First-principles data

When SrO [Pm-3m] is calculated with r²SCAN+rVV10, the modulus of rigidity (G) is 38 GPa and the E is 102 GPa. In experiments on SrO (Fm-3m), the shear modulus is 58.1 GPa (298 K) and the Young's modulus is 146.9 GPa (240 K, Hill average of single-crystal elastic constants).
When GdCu₆AlSb₆F₄₂ [P1̄] is calculated with DFT-r2SCAN, the modulus of rigidity (G) is 11 GPa and the E is 27 GPa.
When CsRh28Te4 [P4/mmm] is calculated with DFT-r2SCAN, the modulus of rigidity (G) is 46 GPa and the E is 113 GPa.
When Tl₂Si₄O₉ [P6₃/m] is calculated with DFT-r2SCAN, the modulus of rigidity (G) is 63 GPa and the E is 158 GPa.